HgCuBr2 (P-4m2) | PBE+D4 | calculated energy band gap: 0.00 eV
PbCdS2 (P4/mmm), constrained to the SnCdS2 lattice | GGA-PBE | calculated energy band gap: 0.00 eV
CdSiN2 (P-6m2), on the lattice of ZnSiN2 | DFT-LDA | calculated energy band gap: 0.00 eV
Sc2Ga2As3N (I4/mmm), constrained to the Sc2In2As3N lattice | PBEsol+SOC | calculated energy band gap: 0.00 eV